First-principles data

With TASK on r²SCAN geometries, we obtain for 4H-SiC:Bi (P63mc, 0.781% of Si sites, [Bi] = 3.8×10²⁰ cm⁻³) (periodic array of neutral dopants, site beside 4 C (quasi-cubic), at the undoped r2SCAN lattice, site symmetry 3m, no spin-orbit coupling) (remark: not checked against measurements; another form is close in energy, and other methods may prefer it) a mean energy of the minority-spin Bi s level in the conduction band (above the valence band edge) of 2.99 eV, a bottom of the minority-spin Bi s level in the conduction band (above the valence band edge) of 2.72 eV, a top of the minority-spin Bi s level in the conduction band (above the valence band edge) of 3.14 eV, a filling of the minority-spin Bi s level in the conduction band of 5 % and a share on Bi of the minority-spin Bi s level in the conduction band of 28 %.